DFT results

orthorhombic Hf2ZrAl (space group Pmm2), (010)-plane biaxial strain: +0.8%
functional: PET-MAD-S 1.6 (machine-learned potential)
energy difference ΔE with respect to the unstrained lattice: 1.704 meV per atom
mean in-plane normal stress in the tension-positive convention: 1.462 GPa

TaW3 (space group R-3m)
functional: PBEsol
volume: 16.5 Å3/atom

La2YAl3O9 (space group Cmmm)
functional: PBEsol
harmonic mean of the directional hole effective masses: 0.840 m_e

hexagonal K2SeO (space group P-6m2)
functional: PBE
electron band mass: 1.71 m_e

cubic BiTiO3 (space group Pm-3m), 4 GPa
functional: LDA
average DOS within approximately ±0.2 eV of the Fermi level: 0.418 states/eV per atom

trigonal MgZnO2 (space group P3m1)
functional: LDA
remark: doubtful; without LO-TO splitting
highest phonon wavenumber at q = 0 (without LO–TO splitting): 555 cm⁻¹

trigonal HgTe (mercury(II) telluride) (space group P3221)
functional: PBEsol
calculated band gap: 0.32 eV
experimental value: HgTe (zincblende, F-43m): band gap = 0.0 eV (298 K, zero-gap, direct)

Hf2TeSeS2, sheet, +0.5% biaxial strain in its plane
functional: PBEsol
ionization energy: 5.47 eV